r²SCAN+rVV10 predicts that BiGaSe2Te (R3m) has a cell volume per atom of 27.5 Å3/atom.

RPBE predicts that Al₂As₂GaSb (P3m1) has a cell volume per atom of 26.8 Å3/atom.

optB88-vdW predicts that Zr4S5TeSe2 (Cm) has an E_form of -1.62 eV/atom.

PBE0 gives GeSiN2O (Cm) (-3.6% biaxial strain in the (001) plane) a calculated direct gap Eg,dir of 6.995 eV.